* fergusonite lanthanum niobate(110) (C2/c, monoclinic), 9.8 Å slab: PBEsol electron affinity 1.42 eV
* K2NiCl4 (I4/mmm, tetragonal): r2SCAN+rVV10 (remark: doubtful: it includes the strain energy of another functional's geometry) enthalpy of formation -1.77 eV per atom
* B20 cobalt monosilicide (P213, cubic), Be_{Co} center, 1 out of 16: HSE06 (remark: doubtful: it includes the strain energy of another functional's geometry) substitutional energy 1.44 eV
* Li2TeI6, Se_{Te} center in a sheet, 1 out of 7: PBEsol a 7.185 Å, thickness d from the bottommost to the topmost atom 3.409 Å, mean dopant–neighbour distance over the 6 closest atoms 2.806 Å, per-atom area change ΔA/A0 -0.531 %
* D022 NbAl3 (I4/mmm): r2SCAN+SOC density of states within about 0.4 eV of the Fermi energy 0.157 states/eV per atom
* TiWSi4 (C2/m): PET-OMat-S (machine-learned potential) enthalpy of formation -0.26 eV per atom
* pyrochlore iridate Lu2Ir2O7: HSEsol density of states within about 0.4 eV of the Fermi energy 0.356 states/eV per atom
* V4WRu, (110) film, about 8 Å thick, with Os for the outermost Ru: r²SCAN calculated electronic band gap 0.00 eV
* Sc2TiRh5B2 (P4/mbm, tetragonal), C_{B} center, 1 out of 8: MACE-MPA-0 (machine-learned potential) substitutional energy 2.11 eV
* SrZnSbF (P4/nmm, tetragonal), neutral V_{Sb} center, 32-atom supercell, referenced to the pure elements: r2SCAN+D3(BJ)-ATM (remark: doubtful) formation enthalpy 2.20 eV
* ZrNiSi(001) (P4/nmm, tetragonal), 12.7 Å slab: LDA work function 3.31 eV
* UIrSi3 (I4mm, tetragonal): optB86b-vdW density of states within about 0.4 eV of the Fermi energy 1.309 states/eV per atom, spin polarization near the Fermi level 64.42 %, maximum site-projected spin moment 1.978 Bohr magnetons
* BeZnS2 (I-42d, tetragonal): r²SCAN hole effective mass (harmonic mean over directions) 0.625 m₀
* Cd3Hg4ZnS8 (Pm, monoclinic), neutral V_{S} center (site 3 of 8), 32-atom supercell, referenced to the pure elements: r²SCAN formation enthalpy 1.67 eV
* SrCuO2 (Cmcm, orthorhombic), Na_{Sr} center, 1 out of 8: SevenNet-0 (machine-learned potential) substitutional energy 2.77 eV
* ε-molybdic oxide, Ag_{Mo} center, 1 out of 8: LDA (remark: doubtful: it includes the strain energy of another functional's geometry) substitutional energy 13.08 eV